Simulation summary

reaction Al(C2H5)3* → Al(C2H5)2* + C2H5* on Al/Ni-terminated NiAl(110) precovered with 3.2 C2H5 per nm², 0.94 nm² surface supercell | harmonic transition-state theory on rev-vdW-DF2 (remark: this method missed its lab check on clean surfaces' barriers; the saddle has no imaginary mode on a rigid slab; may be too fast, as any rise to the separated fragments isn't counted) | log10 of the forward rate constant in s⁻¹ (200 °C): 10.9 | log10 of the forward rate constant in s⁻¹ (300 °C): 11.2 | log10 of the forward rate constant in s⁻¹ (400 °C): 11.4 | log10 of the reaction probability per collision from the gas (300 °C, if the layer doesn't block it): -0.3